{"compound": "PbSc3N2", "space_group": "P63/mmc", "system": "(10-12) surface", "method": "r²SCAN", "WF [eV]": 3.1}
{"compound": "La3Mg7Ir4(001) slab", "space_group": "C2/m, No. 12", "method": "r²SCAN", "WF [eV]": 3.4}
{"compound": "Si2Te3(10-13) slab", "space_group": "P-31m, No. 162", "method": "r2SCAN+rVV10", "WF [eV]": 4.5}
{"compound": "HfNb2C2(0001) slab", "space_group": "R-3m, No. 166", "method": "r²SCAN", "WF [eV]": 4.7}
{"compound": "Pr12Ni6Zn(100) slab", "space_group": "Im-3, No. 204", "system": "without spin polarization", "method": "r²SCAN", "WF [eV]": 2.9}
{"compound": "TiFePd6", "space_group": "P4/mmm", "system": "(112) surface", "method": "r2SCAN+rVV10", "WF [eV]": 4.9}
{"compound": "Sc5Ga2Bi", "space_group": "I4/mcm", "system": "(001) surface", "method": "r²SCAN", "WF [eV]": 3.8}
{"compound": "La2Ga2Se(01-15) slab", "space_group": "R-3m, No. 166", "method": "r2SCAN+D4", "WF [eV]": 3.2}
{"compound": "CsSn6Te8(010) slab", "space_group": "Immm, No. 71", "method": "r2SCAN+rVV10", "WF [eV]": 4.5}
{"compound": "YCuSb2(101) slab", "space_group": "P4/nmm, No. 129", "method": "PBEsol", "WF [eV]": 4.5}
{"compound": "YPdIn", "space_group": "P-62m", "system": "(30-32) surface", "method": "r²SCAN", "WF [eV]": 3.7}
{"compound": "ScNi2Si2(112) slab", "space_group": "I4/mmm, No. 139", "system": "without spin polarization", "method": "r²SCAN", "WF [eV]": 4.6}